Relaxed structures from a DFT study of the reaction Zr(NEtMe)4 → Zr(NEtMe)3* + NEtMe* (dissociative adsorption) on bare Si(100), with buckled dimers (p(2×2))

They can include metastable forms, forms that only their symmetry keeps from distorting, and reference structures, such as a clean host or a free molecule. Many lattices were held, and may come from another functional. Learned potentials proposed many of the starting structures, and made any amorphous part.

A slab (12 C, 48 H, 4 N, 56 Si and 1 Zr atoms), relaxed in r2SCAN+rVV10 with the first 32 atoms held:
121
Lattice="10.8715 0 0 0 10.8715 0 0 0 30" pbc="T T F"
H 0.814 0.798 6.007
H 6.227 0.815 6
H 1.92 1.904 6.007
H 7.338 1.927 6
H 3.515 3.532 6.007
H 8.969 3.509 6
H 4.622 4.638 6.007
H 10.08 4.62 6
H 6.25 6.233 6.007
H 0.791 6.251 6
H 7.356 7.339 6.007
H 1.903 7.362 6
H 3.533 8.945 6
H 8.951 8.968 6.007
H 4.644 10.056 6
H 10.057 10.074 6.007
Si 0 0 6.928
Si 5.436 0 6.928
Si 2.718 2.718 6.928
Si 8.154 2.718 6.928
Si 0 5.436 6.928
Si 5.436 5.436 6.928
Si 2.718 8.154 6.928
Si 8.154 8.154 6.928
Si 4.077 1.359 8.287
Si 9.513 1.359 8.287
Si 1.359 4.077 8.287
Si 6.795 4.077 8.287
Si 4.077 6.795 8.287
Si 9.513 6.795 8.287
Si 1.359 9.513 8.287
Si 6.795 9.513 8.287
Si 8.147 0.006 9.649
Si 5.479 2.673 9.64
Si 10.823 2.77 9.638
Si 2.704 5.446 9.644
Si 8.166 5.427 9.642
Si 0.036 8.114 9.646
Si 5.395 8.196 9.636
Si 2.728 10.864 9.64
Si 1.336 1.388 10.889
Si 4.099 4.058 10.9
Si 6.779 6.819 10.897
Si 9.521 9.482 10.926
Si 6.82 1.344 11.095
Si 9.496 4.105 11.101
Si 1.367 6.771 11.094
Si 4.058 9.529 11.083
Si 0 0.015 12.217
Si 2.712 2.719 12.221
Si 5.457 5.421 12.207
Si 8.157 8.126 12.254
Si 8.15 2.732 12.504
Si 10.862 5.449 12.524
Si 2.717 8.15 12.481
Si 5.436 10.867 12.487
Si 9.668 1.382 13.747
Si 4.079 1.496 13.739
Si 6.668 4.126 13.737
Si 4.214 6.768 13.703
Si 1.235 9.531 13.731
Si 1.353 3.928 13.758
Si 9.451 6.902 13.792
Si 6.794 9.377 13.752
Si 2.032 0.706 14.495
Si 3.418 4.725 14.473
Si 8.846 10.201 14.464
Si 7.581 5.952 14.925
Si 5.004 3.157 15.139
Si 5.906 7.648 15.088
Si 10.415 8.643 15.115
Si 0.448 2.277 15.219
H 10.504 5.87 16.431
H 2.296 7.09 16.356
H 9.013 3.83 16.544
H 3.559 8.316 16.486
H 7.272 3.503 16.679
N 7.757 5.559 16.707
H 5.17 10.343 16.661
C 8.079 4.153 17.021
H 8.575 7.475 17.001
H 1.771 4.979 17.062
C 2.954 7.615 17.067
C 10.14 6.065 17.444
C 8.675 6.468 17.432
H 3.123 3.971 17.584
H 6.119 0.51 17.732
H 2.296 8.203 17.729
C 5.218 10.767 17.67
H 4.36 0.562 17.804
N 3.792 6.707 17.838
C 2.348 4.657 17.935
Zr 5.865 6.794 17.893
H 10.739 6.881 17.857
H 5.382 3.985 17.98
H 10.307 5.171 18.046
H 8.186 4.039 18.104
H 7.879 10.013 18.145
H 8.34 6.505 18.488
H 1.667 4.096 18.583
N 6.28 8.676 18.589
C 2.958 5.843 18.675
H 4.24 9.129 18.664
C 5.196 9.656 18.718
C 7.559 9.29 18.909
C 5.659 4.05 19.042
H 8.354 8.549 19.003
H 2.149 6.453 19.109
H 6.446 3.299 19.215
N 6.089 5.389 19.406
H 3.555 5.481 19.516
H 4.779 3.733 19.624
H 5.247 10.104 19.725
H 7.498 9.826 19.869
C 6.465 5.42 20.807
H 7.801 7.129 20.786
H 7.272 4.687 20.987
H 6.122 7.531 21.151
C 6.903 6.783 21.305
H 5.612 5.068 21.416
H 7.134 6.734 22.372

A slab (12 C, 48 H, 4 N, 56 Si and 1 Zr atoms), relaxed in r2SCAN+rVV10 with the first 32 atoms held:
121
Lattice="10.8715 0 0 0 10.8715 0 0 0 30" pbc="T T F"
H 0.814 0.798 6.007
H 6.227 0.815 6
H 1.92 1.904 6.007
H 7.338 1.927 6
H 3.515 3.532 6.007
H 8.969 3.509 6
H 4.622 4.638 6.007
H 10.08 4.62 6
H 6.25 6.233 6.007
H 0.791 6.251 6
H 7.356 7.339 6.007
H 1.903 7.362 6
H 3.533 8.945 6
H 8.951 8.968 6.007
H 4.644 10.056 6
H 10.057 10.074 6.007
Si 0 0 6.928
Si 5.436 0 6.928
Si 2.718 2.718 6.928
Si 8.154 2.718 6.928
Si 0 5.436 6.928
Si 5.436 5.436 6.928
Si 2.718 8.154 6.928
Si 8.154 8.154 6.928
Si 4.077 1.359 8.287
Si 9.513 1.359 8.287
Si 1.359 4.077 8.287
Si 6.795 4.077 8.287
Si 4.077 6.795 8.287
Si 9.513 6.795 8.287
Si 1.359 9.513 8.287
Si 6.795 9.513 8.287
Si 8.148 0.006 9.646
Si 5.478 2.676 9.647
Si 10.822 2.77 9.635
Si 2.707 5.447 9.644
Si 8.165 5.425 9.639
Si 5.392 8.198 9.633
Si 2.728 10.863 9.64
Si 0.04 8.113 9.65
Si 1.335 1.389 10.886
Si 4.101 4.069 10.911
Si 6.776 6.821 10.888
Si 9.523 9.485 10.926
Si 6.821 1.336 11.094
Si 9.494 4.102 11.096
Si 1.378 6.771 11.099
Si 4.058 9.528 11.087
Si 0.003 0.018 12.221
Si 2.711 2.723 12.217
Si 5.46 5.437 12.219
Si 8.154 8.124 12.24
Si 8.15 2.724 12.496
Si 10.862 5.449 12.509
Si 2.731 8.147 12.498
Si 5.44 10.856 12.491
Si 4.075 1.49 13.724
Si 6.671 4.123 13.724
Si 4.233 6.778 13.75
Si 1.228 9.519 13.735
Si 9.671 1.388 13.75
Si 1.34 3.926 13.751
Si 9.435 6.89 13.762
Si 6.802 9.361 13.756
Si 2.03 0.698 14.477
Si 3.406 4.721 14.455
Si 8.855 10.201 14.451
Si 7.678 5.84 14.979
Si 4.99 3.167 15.116
Si 5.991 7.599 15.131
Si 10.395 8.621 15.098
Si 0.456 2.272 15.219
H 10.83 5.71 16.231
H 2.124 7.075 16.368
H 7.361 3.308 16.456
H 3.024 8.581 16.485
H 9.134 3.368 16.581
N 8.13 5.263 16.556
H 5.802 0.719 16.768
C 8.198 3.853 16.901
H 2.565 0.074 17.043
H 8.891 7.143 17.048
C 2.51 7.811 17.09
H 3.626 1.499 17.173
H 6.9 10.274 17.188
H 2.167 4.922 17.287
C 10.477 5.704 17.27
C 9.015 6.097 17.358
C 6.098 0.046 17.587
H 1.648 8.305 17.563
C 3.049 0.765 17.745
H 10.65 4.703 17.674
H 0.213 6.412 17.836
Zr 5.221 8.109 17.797
H 8.124 3.734 17.991
H 3.703 4.432 18.004
N 3.422 7.236 18.063
N 4.998 10.105 18.077
C 2.718 4.851 18.229
H 2.255 1.302 18.271
H 6.54 0.659 18.388
H 5.641 5.532 18.379
H 8.704 6.052 18.411
C 3.926 10.852 18.713
H 2.179 4.143 18.866
C 2.843 6.211 18.911
N 6.438 7.305 19.224
H 7.139 5.301 19.265
C 6.2 5.869 19.265
H 1.854 6.547 19.259
H 8.123 9.468 19.337
H 3.302 10.143 19.27
H 4.359 0.673 19.456
H 3.464 6.111 19.807
H 5.63 5.571 20.159
H 8.212 7.169 20.319
C 7.27 7.746 20.324
C 7.585 9.227 20.259
H 6.669 9.824 20.284
H 8.214 9.523 21.103
H 6.779 7.507 21.283

A slab (12 C, 48 H, 4 N, 56 Si and 1 Zr atoms), relaxed in r2SCAN+rVV10 with the first 32 atoms held:
121
Lattice="10.8715 0 0 0 10.8715 0 0 0 30" pbc="T T F"
H 0.814 0.797 6.007
H 6.227 0.815 6
H 1.92 1.904 6.007
H 7.338 1.927 6
H 3.515 3.532 6.007
H 8.969 3.509 6
H 4.622 4.638 6.007
H 10.08 4.62 6
H 6.25 6.233 6.007
H 0.791 6.251 6
H 7.356 7.339 6.007
H 1.903 7.362 6
H 3.533 8.945 6
H 8.951 8.968 6.007
H 4.644 10.056 6
H 10.057 10.074 6.007
Si 0 0 6.928
Si 5.436 0 6.928
Si 2.718 2.718 6.928
Si 8.154 2.718 6.928
Si 0 5.436 6.928
Si 5.436 5.436 6.928
Si 2.718 8.154 6.928
Si 8.154 8.154 6.928
Si 4.077 1.359 8.287
Si 9.513 1.359 8.287
Si 1.359 4.077 8.287
Si 6.795 4.077 8.287
Si 4.077 6.795 8.287
Si 9.513 6.795 8.287
Si 1.359 9.513 8.287
Si 6.795 9.513 8.287
Si 8.151 0.01 9.644
Si 5.488 2.676 9.637
Si 10.82 2.759 9.639
Si 8.155 5.425 9.645
Si 2.709 5.455 9.64
Si 0.045 8.122 9.643
Si 5.392 8.184 9.647
Si 2.727 10.851 9.642
Si 1.327 1.368 10.889
Si 4.109 4.067 10.885
Si 6.759 6.792 10.926
Si 9.546 9.51 10.918
Si 6.824 1.34 11.091
Si 9.479 4.094 11.092
Si 1.384 6.794 11.091
Si 4.052 9.514 11.096
Si 2.719 2.72 12.145
Si 8.156 8.151 12.203
Si 0.016 0.002 12.266
Si 5.413 5.426 12.272
Si 8.15 2.715 12.525
Si 10.87 5.444 12.46
Si 2.717 8.154 12.538
Si 5.434 10.869 12.468
Si 3.999 1.473 13.637
Si 1.427 3.967 13.623
Si 9.498 6.923 13.717
Si 6.82 9.39 13.713
Si 9.682 1.393 13.799
Si 6.618 4.036 13.805
Si 4.194 6.746 13.792
Si 1.23 9.552 13.788
Si 7.455 6.096 14.48
Si 8.865 10.204 14.492
Si 2.172 0.601 14.819
Si 3.226 4.833 14.837
Si 0.557 2.34 15.084
Si 4.872 3.1 15.114
Si 5.932 7.704 15.118
Si 10.39 8.591 15.148
H 3.8 9.556 15.943
H 4.76 0.156 16.101
H 0.626 5.03 16.264
H 1.369 6.648 16.342
N 2.727 0.392 16.576
N 2.717 5.018 16.619
C 3.974 10.437 16.584
C 1.38 5.636 16.772
H 3.633 6.902 16.814
H 4.728 5.544 16.948
H 1.603 9.532 17.118
H 0.706 0.179 17.182
Zr 2.75 2.696 17.253
C 3.738 5.901 17.258
H 6.445 1.524 17.363
C 1.677 10.595 17.383
H 10.529 2.099 17.579
H 5.618 3.789 17.832
H 1.104 5.702 17.827
H 5.388 9.433 17.812
C 4.442 9.966 17.944
C 6.628 1.981 18.34
H 7.62 2.442 18.316
H 3.736 9.271 18.406
H 1.889 10.682 18.453
C 10.724 2.545 18.553
C 5.571 3.04 18.626
H 10.085 3.441 18.635
H 4.607 10.805 18.617
N 4.198 2.523 18.718
N 1.261 2.904 18.697
C 3.694 6.021 18.768
H 6.645 1.193 19.098
H 2.728 6.38 19.132
H 4.454 6.747 19.073
H 10.404 1.838 19.332
H 3.922 5.07 19.253
H 5.809 3.558 19.571
H 0.893 4.641 19.818
C 1.425 3.679 19.929
C 3.995 1.901 20.018
H 2.479 3.923 20.05
H 3.026 1.402 20.063
H 4.768 1.153 20.237
H 4.039 2.643 20.832
C 0.917 3.014 21.208
H 10.699 2.954 21.238
H 1.315 2.002 21.32
H 1.238 3.601 22.073

A slab (12 C, 48 H, 4 N, 56 Si and 1 Zr atoms), relaxed in r2SCAN+rVV10 with the first 32 atoms held:
121
Lattice="10.8715 0 0 0 10.8715 0 0 0 30" pbc="T T F"
H 0.814 0.797 6.007
H 6.227 0.815 6
H 1.92 1.904 6.007
H 7.338 1.927 6
H 3.515 3.532 6.007
H 8.969 3.509 6
H 4.622 4.638 6.007
H 10.08 4.62 6
H 6.25 6.233 6.007
H 0.791 6.251 6
H 7.356 7.339 6.007
H 1.903 7.362 6
H 3.533 8.945 6
H 8.951 8.968 6.007
H 4.644 10.056 6
H 10.057 10.074 6.007
Si 0 0 6.928
Si 5.436 0 6.928
Si 2.718 2.718 6.928
Si 8.154 2.718 6.928
Si 0 5.436 6.928
Si 5.436 5.436 6.928
Si 2.718 8.154 6.928
Si 8.154 8.154 6.928
Si 4.077 1.359 8.287
Si 9.513 1.359 8.287
Si 1.359 4.077 8.287
Si 6.795 4.077 8.287
Si 4.077 6.795 8.287
Si 9.513 6.795 8.287
Si 1.359 9.513 8.287
Si 6.795 9.513 8.287
Si 8.145 0.01 9.638
Si 5.478 2.678 9.636
Si 10.828 2.763 9.642
Si 2.707 5.447 9.643
Si 0.052 8.103 9.638
Si 5.395 8.192 9.644
Si 2.727 10.859 9.645
Si 8.16 5.429 9.65
Si 1.339 1.383 10.904
Si 4.098 4.058 10.899
Si 6.761 6.806 10.923
Si 9.538 9.486 10.885
Si 6.816 1.345 11.081
Si 9.5 4.105 11.097
Si 1.383 6.774 11.104
Si 4.053 9.521 11.093
Si 2.705 2.736 12.216
Si 5.4 5.446 12.249
Si 8.17 8.149 12.217
Si 10.869 10.862 12.215
Si 5.438 0.001 12.473
Si 8.152 2.722 12.487
Si 0.013 5.43 12.518
Si 2.729 8.141 12.519
Si 9.647 1.357 13.736
Si 4.068 1.495 13.707
Si 6.669 4.1 13.738
Si 6.812 9.388 13.724
Si 1.209 9.506 13.745
Si 1.412 3.943 13.751
Si 4.177 6.733 13.794
Si 9.533 6.953 13.76
Si 2.026 0.689 14.462
Si 7.471 6.153 14.479
Si 8.854 10.183 14.49
Si 3.236 4.865 14.947
Si 0.451 2.258 15.135
Si 4.945 3.207 15.066
Si 5.899 7.723 15.124
Si 10.434 8.613 15.22
H 4.917 10.666 16.14
H 6.06 1.075 16.537
H 7.897 3.056 16.642
H 0.861 4.414 16.602
H 1.029 6.19 16.57
H 3.345 7.165 16.611
N 2.862 5.101 16.74
H 3.058 9.632 16.842
C 5.343 0.374 16.974
C 1.417 5.259 17.012
H 4.653 6.134 17.14
H 1.811 10.86 17.155
C 3.573 6.303 17.257
C 2.539 10.19 17.628
H 5.899 10.533 17.604
H 9.132 2.422 17.742
C 8.294 3.121 17.66
N 4.33 1.071 17.754
H 8.694 4.13 17.803
Zr 4.219 3.134 17.86
H 1.266 2.565 18.14
H 1.24 5.285 18.088
H 1.976 9.469 18.229
H 6.992 5.559 18.443
C 3.508 0.117 18.494
H 6.881 1.751 18.53
N 6.038 3.656 18.615
C 7.209 2.783 18.678
C 3.242 6.691 18.69
H 2.242 7.123 18.766
H 3.953 7.455 19.018
H 4.176 10.286 19.023
C 6.327 4.991 19.109
C 1.463 2.792 19.198
H 5.411 5.575 19.225
H 2.95 0.655 19.261
N 2.835 3.216 19.389
H 3.291 5.844 19.379
H 0.744 3.57 19.504
H 7.63 2.833 19.696
H 1.216 1.882 19.765
H 6.805 4.942 20.1
C 3.137 3.583 20.763
H 4.098 4.114 20.781
H 2.378 4.295 21.134
H 4.013 1.708 21.392
C 3.229 2.396 21.72
H 2.288 1.843 21.771
H 3.469 2.736 22.731

A slab (12 C, 48 H, 4 N, 56 Si and 1 Zr atoms), relaxed in r2SCAN+rVV10 with the first 32 atoms held:
121
Lattice="10.8715 0 0 0 10.8715 0 0 0 30" pbc="T T F"
H 0.814 0.797 6.007
H 6.227 0.815 6
H 1.92 1.904 6.007
H 7.338 1.927 6
H 3.515 3.532 6.007
H 8.969 3.509 6
H 4.622 4.638 6.007
H 10.08 4.62 6
H 6.25 6.233 6.007
H 0.791 6.251 6
H 7.356 7.339 6.007
H 1.903 7.362 6
H 3.533 8.945 6
H 8.951 8.968 6.007
H 4.644 10.056 6
H 10.057 10.074 6.007
Si 0 0 6.928
Si 5.436 0 6.928
Si 2.718 2.718 6.928
Si 8.154 2.718 6.928
Si 0 5.436 6.928
Si 5.436 5.436 6.928
Si 2.718 8.154 6.928
Si 8.154 8.154 6.928
Si 4.077 1.359 8.287
Si 9.513 1.359 8.287
Si 1.359 4.077 8.287
Si 6.795 4.077 8.287
Si 4.077 6.795 8.287
Si 9.513 6.795 8.287
Si 1.359 9.513 8.287
Si 6.795 9.513 8.287
Si 8.154 0.009 9.646
Si 5.488 2.676 9.638
Si 10.817 2.76 9.636
Si 8.155 5.426 9.645
Si 2.708 5.459 9.641
Si 0.044 8.124 9.647
Si 5.391 8.184 9.646
Si 2.727 10.849 9.64
Si 1.322 1.363 10.878
Si 4.109 4.071 10.883
Si 6.759 6.794 10.924
Si 9.547 9.511 10.928
Si 6.828 1.339 11.092
Si 9.48 4.096 11.093
Si 1.384 6.797 11.097
Si 4.051 9.511 11.095
Si 2.713 2.716 12.126
Si 8.15 8.153 12.21
Si 0.02 0.008 12.273
Si 5.415 5.428 12.27
Si 8.156 2.716 12.526
Si 0.004 5.439 12.465
Si 2.717 8.156 12.548
Si 5.435 10.864 12.463
Si 4 1.48 13.611
Si 1.431 3.946 13.618
Si 9.497 6.92 13.72
Si 6.808 9.385 13.724
Si 9.692 1.401 13.806
Si 6.623 4.038 13.802
Si 4.203 6.749 13.796
Si 1.239 9.567 13.802
Si 7.454 6.095 14.493
Si 8.851 10.217 14.482
Si 2.198 0.62 14.83
Si 3.235 4.834 14.828
Si 0.551 2.351 15.125
Si 4.868 3.098 15.088
Si 5.927 7.701 15.147
Si 10.374 8.612 15.134
H 0.602 5.262 15.915
H 3.972 9.63 16.023
H 1.488 6.793 16.078
H 4.83 0.291 16.151
C 1.332 5.799 16.523
N 2.78 0.415 16.584
N 2.611 5.055 16.572
C 4.072 10.541 16.637
H 3.806 6.79 16.848
H 1.728 9.481 16.988
H 0.77 0.092 17.164
Zr 2.754 2.727 17.248
H 6.426 4.163 17.332
C 1.756 10.524 17.333
H 4.518 5.289 17.426
C 3.584 5.855 17.383
H 5.783 1.801 17.488
H 0.914 5.94 17.521
H 0.112 3.963 17.749
H 5.56 9.816 17.989
C 4.519 10.147 18.034
H 7.696 3.233 18.128
C 6.668 3.594 18.235
C 5.718 2.411 18.391
H 3.931 9.317 18.433
H 1.968 10.535 18.403
H 10.108 2.679 18.547
N 4.311 2.779 18.628
C 0.111 3.336 18.639
H 4.45 0.121 18.725
N 1.349 2.577 18.747
C 3.088 6.184 18.783
H 2.373 7.01 18.778
H 6.64 4.27 19.094
H 6.056 1.782 19.232
H 10.849 0.265 19.345
H 2.607 5.321 19.251
H 3.934 6.48 19.408
H 10.839 3.981 19.522
H 2.312 1.214 19.991
C 1.391 1.805 19.985
C 4.183 3.217 20.013
C 0.186 0.891 20.214
H 3.166 3.529 20.236
H 4.84 4.07 20.223
H 10.155 1.462 20.441
H 4.464 2.412 20.712
H 1.456 2.489 20.85
H 0.384 0.238 21.069

A slab (12 C, 48 H, 4 N, 56 Si and 1 Zr atoms), relaxed in r2SCAN+rVV10 with the first 32 atoms held:
121
Lattice="10.8715 0 0 0 10.8715 0 0 0 30" pbc="T T F"
H 0.814 0.798 6.007
H 6.227 0.815 6
H 1.92 1.904 6.007
H 7.338 1.927 6
H 3.515 3.532 6.007
H 8.969 3.509 6
H 4.622 4.638 6.007
H 10.08 4.62 6
H 6.25 6.233 6.007
H 0.791 6.251 6
H 7.356 7.339 6.007
H 1.903 7.362 6
H 3.533 8.945 6
H 8.951 8.968 6.007
H 4.644 10.056 6
H 10.057 10.074 6.007
Si 0 0 6.928
Si 5.436 0 6.928
Si 2.718 2.718 6.928
Si 8.154 2.718 6.928
Si 0 5.436 6.928
Si 5.436 5.436 6.928
Si 2.718 8.154 6.928
Si 8.154 8.154 6.928
Si 4.077 1.359 8.287
Si 9.513 1.359 8.287
Si 1.359 4.077 8.287
Si 6.795 4.077 8.287
Si 4.077 6.795 8.287
Si 9.513 6.795 8.287
Si 1.359 9.513 8.287
Si 6.795 9.513 8.287
Si 2.727 0 9.645
Si 8.144 0.001 9.644
Si 5.477 2.667 9.638
Si 10.84 2.762 9.647
Si 2.698 5.445 9.639
Si 8.174 5.426 9.64
Si 0.032 8.109 9.645
Si 5.395 8.206 9.638
Si 1.359 1.395 10.926
Si 4.085 4.047 10.885
Si 6.786 6.826 10.886
Si 9.515 9.478 10.921
Si 6.815 1.326 11.09
Si 9.508 4.099 11.095
Si 1.362 6.768 11.093
Si 4.059 9.547 11.092
Si 5.433 5.437 12.144
Si 0.001 -0.001 12.208
Si 2.727 2.741 12.27
Si 8.151 8.132 12.265
Si 5.438 0.003 12.526
Si 8.156 2.713 12.469
Si 0 5.432 12.535
Si 2.717 8.153 12.464
Si 6.666 4.139 13.629
Si 4.194 6.725 13.633
Si 9.639 1.338 13.724
Si 1.233 9.522 13.716
Si 4.113 1.534 13.804
Si 1.4 3.954 13.79
Si 9.471 6.912 13.786
Si 6.766 9.342 13.797
Si 2.057 0.693 14.477
Si 8.827 10.16 14.487
Si 3.292 4.933 14.843
Si 7.554 5.945 14.812
Si 0.458 2.219 15.129
Si 5.025 3.294 15.106
Si 5.839 7.595 15.098
Si 10.434 8.63 15.139
H 9.321 4.044 16.193
H 3.191 7.583 16.172
H 7.695 3.325 16.27
H 1.555 6.91 16.295
H 0.494 4.822 16.629
N 7.736 5.42 16.59
N 3.159 5.516 16.592
C 8.353 4.078 16.71
C 2.568 6.868 16.712
H 9.606 6.361 16.83
H 8.229 7.426 16.97
H 2.655 3.533 17.096
Zr 5.458 5.465 17.255
C 8.599 6.437 17.261
H 4.347 9.276 17.317
C 2.459 4.537 17.488
C 0.963 4.753 17.613
H 4.626 2.499 17.727
H 8.506 3.818 17.759
H 2.528 7.176 17.759
H 6.535 8.302 17.893
H 0.519 3.894 18.124
H 0.725 5.657 18.178
C 4.76 9.406 18.321
H 5.282 10.367 18.347
H 2.913 4.581 18.486
H 6.071 1.97 18.572
C 5.211 2.652 18.632
C 5.738 8.281 18.641
N 5.153 6.936 18.67
N 5.626 4.047 18.768
C 8.687 6.351 18.772
H 3.935 9.456 19.037
H 9.096 5.397 19.111
H 9.356 7.141 19.123
H 7.713 6.501 19.241
H 4.604 2.348 19.501
H 6.211 8.473 19.62
H 8.115 3.463 19.838
C 4.281 6.786 19.822
H 3.404 7.447 19.767
H 3.916 5.76 19.903
C 6.112 4.267 20.131
H 6.391 5.316 20.238
C 7.288 3.387 20.548
H 7.007 2.335 20.624
H 5.286 4.085 20.842
H 4.808 7.031 20.757
H 7.654 3.704 21.529

A slab (12 C, 48 H, 4 N, 56 Si and 1 Zr atoms), relaxed in r2SCAN+rVV10 with the first 32 atoms held:
121
Lattice="10.8715 0 0 0 10.8715 0 0 0 30" pbc="T T F"
H 0.814 0.797 6.007
H 6.227 0.815 6
H 1.92 1.904 6.007
H 7.338 1.927 6
H 3.515 3.532 6.007
H 8.969 3.509 6
H 4.622 4.638 6.007
H 10.08 4.62 6
H 6.25 6.233 6.007
H 0.791 6.251 6
H 7.356 7.339 6.007
H 1.903 7.362 6
H 3.533 8.945 6
H 8.951 8.968 6.007
H 4.644 10.056 6
H 10.057 10.074 6.007
Si 0 0 6.928
Si 5.436 0 6.928
Si 2.718 2.718 6.928
Si 8.154 2.718 6.928
Si 0 5.436 6.928
Si 5.436 5.436 6.928
Si 2.718 8.154 6.928
Si 8.154 8.154 6.928
Si 4.077 1.359 8.287
Si 9.513 1.359 8.287
Si 1.359 4.077 8.287
Si 6.795 4.077 8.287
Si 4.077 6.795 8.287
Si 9.513 6.795 8.287
Si 1.359 9.513 8.287
Si 6.795 9.513 8.287
Si 8.139 0.015 9.643
Si 5.476 2.678 9.643
Si 10.828 2.764 9.644
Si 2.711 5.44 9.648
Si 8.175 5.419 9.637
Si 0.039 8.109 9.643
Si 5.395 8.193 9.637
Si 2.723 10.866 9.644
Si 1.348 1.397 10.911
Si 4.097 4.05 10.918
Si 6.772 6.793 10.885
Si 9.519 9.489 10.903
Si 6.817 1.35 11.096
Si 9.501 4.104 11.103
Si 1.372 6.769 11.093
Si 4.057 9.529 11.082
Si 10.869 0.002 12.209
Si 5.468 5.413 12.218
Si 8.15 8.121 12.206
Si 2.703 2.735 12.257
Si 5.415 0.013 12.483
Si 8.14 2.747 12.507
Si 0.025 5.419 12.525
Si 2.73 8.141 12.482
Si 9.669 1.396 13.725
Si 4.157 6.658 13.686
Si 9.49 6.936 13.718
Si 6.802 9.381 13.7
Si 1.246 9.537 13.716
Si 4.106 1.531 13.768
Si 1.447 3.978 13.796
Si 6.624 4.096 13.776
Si 8.842 10.223 14.42
Si 2.06 0.715 14.471
Si 7.692 5.921 14.866
Si 3.32 4.874 14.979
Si 5.851 7.635 15.005
Si 10.397 8.663 15.081
Si 0.474 2.268 15.156
Si 4.995 3.146 15.243
H 2.618 7.424 15.703
H 8.131 2.929 15.977
H 1.154 6.647 16.261
H 10.142 4.877 16.375
C 2.212 6.821 16.526
H 5.932 10.241 16.525
N 2.946 5.56 16.563
N 8.173 5.661 16.678
H 10.058 6.621 16.707
H 8.272 0.196 17.05
C 8.133 3.147 17.049
C 9.625 5.65 16.957
H 6.463 4.479 17.059
H 5.889 0.902 17.373
H 9.158 3.054 17.415
H 1.382 4.378 17.417
C 7.522 4.499 17.351
Zr 7.062 7.52 17.367
H 7.518 2.388 17.536
H 3.013 3.697 17.518
C 6.173 10.723 17.479
C 2.445 4.632 17.567
H 1.701 8.579 17.63
C 2.279 7.663 17.789
C 7.647 10.571 17.817
N 8.035 9.181 17.941
H 9.787 5.445 18.023
H 3.313 7.944 18.012
H 10.137 9.416 18.048
H 4.97 5.543 18.176
H 5.546 10.273 18.258
H 7.574 4.686 18.43
H 2.555 5.04 18.578
C 9.301 8.978 18.614
H 1.857 7.151 18.66
H 9.522 7.905 18.717
H 7.869 0.22 18.764
N 6.066 7.078 19.092
C 5.088 5.996 19.169
H 4.105 6.433 19.396
H 9.284 9.409 19.627
H 4.644 4.121 20.129
H 6.374 4.478 20.075
C 5.385 4.921 20.212
H 6.762 8.725 20.196
C 6.121 7.851 20.323
H 5.115 8.199 20.608
H 5.331 5.318 21.228
H 6.513 7.263 21.164

A slab (12 C, 48 H, 4 N, 56 Si and 1 Zr atoms), relaxed in r2SCAN+rVV10 with the first 32 atoms held:
121
Lattice="10.8715 0 0 0 10.8715 0 0 0 30" pbc="T T F"
H 0.814 0.797 6.007
H 6.227 0.815 6
H 1.92 1.904 6.007
H 7.338 1.927 6
H 3.515 3.532 6.007
H 8.969 3.509 6
H 4.622 4.638 6.007
H 10.08 4.62 6
H 6.25 6.233 6.007
H 0.791 6.251 6
H 7.356 7.339 6.007
H 1.903 7.362 6
H 3.533 8.945 6
H 8.951 8.968 6.007
H 4.644 10.056 6
H 10.057 10.074 6.007
Si 0 0 6.928
Si 5.436 0 6.928
Si 2.718 2.718 6.928
Si 8.154 2.718 6.928
Si 0 5.436 6.928
Si 5.436 5.436 6.928
Si 2.718 8.154 6.928
Si 8.154 8.154 6.928
Si 4.077 1.359 8.287
Si 9.513 1.359 8.287
Si 1.359 4.077 8.287
Si 6.795 4.077 8.287
Si 4.077 6.795 8.287
Si 9.513 6.795 8.287
Si 1.359 9.513 8.287
Si 6.795 9.513 8.287
Si 8.139 0.016 9.64
Si 5.473 2.681 9.646
Si 10.828 2.764 9.643
Si 2.713 5.44 9.648
Si 8.174 5.418 9.635
Si 0.044 8.107 9.644
Si 5.394 8.192 9.636
Si 2.722 10.866 9.646
Si 1.344 1.396 10.912
Si 4.094 4.053 10.927
Si 6.766 6.787 10.882
Si 9.521 9.491 10.896
Si 6.815 1.348 11.094
Si 9.502 4.105 11.1
Si 1.381 6.77 11.096
Si 4.056 9.527 11.083
Si 10.865 -0.001 12.213
Si 5.464 5.418 12.231
Si 8.148 8.12 12.186
Si 2.696 2.735 12.261
Si 5.415 0.011 12.482
Si 8.139 2.747 12.499
Si 0.03 5.418 12.519
Si 2.739 8.141 12.495
Si 9.663 1.404 13.728
Si 4.174 6.672 13.72
Si 9.495 6.944 13.691
Si 6.811 9.376 13.686
Si 1.244 9.534 13.721
Si 4.099 1.526 13.766
Si 1.445 3.982 13.803
Si 6.625 4.087 13.773
Si 8.853 10.221 14.394
Si 2.052 0.714 14.474
Si 7.713 5.91 14.839
Si 3.318 4.88 14.991
Si 5.887 7.649 15.04
Si 10.395 8.656 15.087
Si 0.464 2.271 15.164
Si 4.993 3.137 15.241
H 2.663 7.434 15.799
H 10.143 4.638 16.253
H 10.18 6.421 16.387
H 7.975 3.484 16.486
H 1.21 6.725 16.465
H 6.594 10.55 16.452
N 2.957 5.533 16.588
N 8.263 5.57 16.631
C 2.293 6.831 16.638
C 9.732 5.509 16.783
H 6.582 4.365 17.062
C 7.67 4.302 17.155
H 6.829 1.202 17.291
H 8.995 10.858 17.271
C 6.837 0.117 17.426
Zr 7.214 7.47 17.352
H 3.014 3.644 17.491
H 1.394 4.359 17.454
C 2.465 4.587 17.58
H 10.003 5.425 17.839
H 1.992 8.588 17.825
H 4.995 5.569 17.938
C 2.511 7.629 17.916
C 8.183 10.503 17.933
N 8.242 9.058 18.037
H 3.575 7.832 18.071
H 6.032 10.728 18.121
H 10.348 8.83 18.158
H 9.094 3.6 18.65
C 8.065 3.961 18.583
H 2.613 4.965 18.598
C 9.431 8.573 18.711
H 2.116 7.121 18.801
H 9.413 7.471 18.791
H 8.39 0.068 18.924
H 7.411 3.161 18.94
C 5.262 5.816 18.973
N 6.25 6.881 19.031
H 7.945 4.821 19.25
H 5.618 4.908 19.481
H 4.325 6.123 19.45
H 9.5 8.962 19.738
H 5.264 9.223 20.12
C 6.419 7.415 20.379
H 7.373 7.948 20.431
H 4.323 7.875 20.772
C 5.3 8.363 20.795
H 6.481 6.576 21.091
H 5.468 8.729 21.812
